Simulation summary

CdCrF7K2 [Imma, no. 74] / PBE+U / largest spin moment on one atom: 2.920 μB
MnS [P63/mmc], on the lattice of MnSe / DFT-PBE / largest spin moment on one atom: 4.014 μB [measured: unstrained MnS (α, Fm-3m): ordered moment = 5 μB (for Mn, low temperature, neutron diffraction)]